- orthorhombic Ga2BPAs2 (#44): hybrid DFT (HSE06) calculated band gap Eg 1.1 eV